At the RPA+ on HSE06's orbitals level, a neutral missing fluorine atom (V_F) in rock-salt rubidium fluoride (neutral, unpaired electrons: 1) (remark: not checked against measurements) shows a formation energy (against half a free F2 molecule) of 6.50 eV. According to r²SCAN+U, the (010) surface of ZnFe2(AsO4)2(OH)2 (P21/c) (ending in OH (out of FeAsO3H) over O, FeAsO2 (out of FeAsO3H), O, Zn, O and FeAsO3H) has a surface energy of 1.12 J/m2. According to DFT-r2SCAN, a chemically disordered alloy of (GaxB1−x)2Se3 (x = 0.75) (Cc, monoclinic) has a mixing energy of 26.4 meV/atom, an interaction parameter of 0.352 eV per shared site, a density of 4.98 g/cm³ and a volume above Vegard's law of 0.5 %. According to DFT-HSE06, the (110) surface of NaGaCr2O8 (C2/m) (ending in half a plane of O over Cr, half a plane of O and 2 O, from the bulk band edges) has an ionization energy of 10.34 eV. At the r²SCAN with HSE06 band edges level, O on As's site in Be2GeSiAs4 (I-4) shows a zero phonon line (hole capture at charge -1) of 0.66 eV, a relaxation energy (hole capture at charge -1) of 0.33 eV, a mean phonon energy (hole capture at charge -1) of 33 meV, a lower bound on the Huang Rhys factor (hole capture at charge -1) of 10.0, a classical barrier to nonradiative capture (hole capture at charge -1) of 0.08 eV and an emission peak if radiative (hole capture at charge -1) of 0.33 eV. At the r²SCAN with HSE06 band edges level, M-yttrium tantalate (remark: only lower bounds) shows a p type limit above valence band of 1.19 eV and a n type limit below conduction band of 0.49 eV. At the r²SCAN with HSE06 band edges level, a gallium-on-scandium antisite defect (Ga_Sc) in orthorhombic Sr2ScGaS5 (Cmc21, orthorhombic) (under the most favorable growth conditions for the defect) shows a formation energy with Fermi level in mid gap of 0.86 eV. At the r²SCAN with HSE06 band edges level, sulfur-site bromine (Br_S) in monoclinic hexaindium heptasulfide (P21/m, monoclinic) (Wyckoff position 2e (0.56, 0.25, 0.59), at the chemical potential limit most favorable to the defect) shows a formation energy with Fermi level in mid gap of 0.29 eV.